Simulation summary

compound, system, theory, remark, calculated mean energy of the second-lowest impurity band in the gap above the valence band edge [eV], calculated second-lowest gap impurity band minimum relative to the VBM [eV], calculated maximum energy of the second-lowest defect band in the gap above the VBM [eV], occupation of the second in-gap impurity band counted up from the lowest [%], percentage of the second-lowest gap impurity band residing on the Ru atom [%], share on Ru's neighbours of the second-lowest impurity band in the gap [%]
2H-MoTe2 (P63/mmc) with Ru on 4.17% of the Mo sites (5.4×10²⁰ cm⁻³), "bulk layered crystal, periodic array of neutral dopants, at the undoped r2SCAN+rVV10 lattice, site symmetry mm2, no spin-orbit coupling", TASK on r2SCAN+rVV10 geometries, "not checked against measurements; another form is close in energy, and other methods may prefer it", 1.02, 0.94, 1.07, 0.0, 21, 12